DFT results

SnHfS2Te2 in P3m1, No. 156 was studied in LDA, where its volume equals 25 Å³/atom.
CGe2Si2 in Imm2 was studied in r²SCAN, where its density equals 4.211 g/cm³, its mean distance to the nearest neighbour equals 2.166 Å, its lattice constant a equals 3.599 Å, its lattice constant b equals 3.608 Å, its lattice constant c equals 25.93 Å and its mean distance from the C site to its 4 nearest neighbours equals 2.080 Å.
Within PBEsol, ordered Cd0.25Hg0.25Zn0.5S in R3m, No. 160 is found to have a hole mass (harmonic mean over directions) of 0.291 m_e, a shear modulus (Hill average) of 22.65 GPa, a Young's modulus (Hill average) of 61.09 GPa, an elastic constant C11 of 98.83 GPa and an elastic constant C12 of 48.57 GPa.
MgCdZn2S4 in P-42m (-2% biaxial strain in the (001) plane) was studied in LDA, where its energy relative to the unstrained cell equals 3.844 meV/atom and its mean in-plane stress, positive in tension equals -1.516 GPa.